Calculated properties

At the r²SCAN level, ThCs2Rb2O4 (C2/m, monoclinic) shows an average nearest-neighbor distance at the 4-coordinate Cs site of 2.994 angstrom.